DFT results

Si(100) 2×1 with each dimer OH-capped on one atom and H-capped on the other, the OH-capped atoms all on the same side of the row, etch step (*Si)2(*SiH)Si(OH) + HBr(g) → (*Si)2SiBr(OH) + *SiH2 (HBr breaking the Si-Si dimer bond), 1.18 nm^2 surface supercell / HSE06-D3(BJ)//r2SCAN+rVV10 (remark: r2SCAN+rVV10 missed its lab check on barriers) / activation barrier (from the adsorbed state): 1.10 eV / transition-state energy (relative to the separated reactants): 0.59 eV / reverse barrier: 1.63 eV
(Zn, Hf)-codoped w-GaN with Zn on 25% and Hf on 25% of cation sites, no applied stress, one SQS realization with cell contents Ga24Zn12Hf12N48 / LDA (remark: not checked against measurements) / static permittivity perpendicular to c (at fixed strain): 11.54 / static permittivity along c (at fixed strain): 16.89
an isolated pair of neutral Nb and I atoms, lowest electronic state found, the interaction energy over the bare nuclei's repulsion / scalar-relativistic r2SCAN (remark: not checked against measurements) / screening function (2.4 Å apart): -0.000228
low-density non-crystalline InGaZnO4 (mass density 5.24 g/cm³), O atom (bonded to 1 In and 2 Ga at 1.86 to 2.24 Å), no defects, quench #2 / LAK on r2SCAN geometries (remark: such values missed their lab check; a learned potential made the glass) / quadrupole coupling C_Q of ¹⁷O: 3.78 MHz